First-principles data

formula & system & theory & rise of the Ti (at 7.14 fs) [Å] & rise of the Ti (at 14.86 fs) [Å] & rise of the Ti (at 22.29 fs) [Å] & rise of the Ti (at 33.24 fs) [Å] & rise of the Ti (at 46.69 fs) [Å] & rise of the Ti (at 59.98 fs) [Å] \\
\hline
initially bare TiN(100) surface with N replaced by 2 O (5.6 per nm²) & recoil ejection of Ti from the surface, kick along the outward normal to the Ti atom, which has 1 Ti-N and 4 Ti-O bonds to the surface and is outermost, 0.71 nm² cell at 0 K, one trajectory after a recoil of 14.67 eV & r2SCAN molecular dynamics & 0.54 & 1.07 & 1.52 & 2.04 & 2.58 & 3.02 \\